rhombohedral KGeP (R3m, No. 160) by r2SCAN → mean atomic volume 25 Å3/atom
monoclinic Y2Se3 (C2/m, No. 12), -1.5% (001) biaxial strain by PET-OMat-S (machine-learned potential) → energy relative to the unstrained structure 3.494 meV atom⁻¹, average in-plane normal stress (+ tensile, − compressive) -1.305 GPa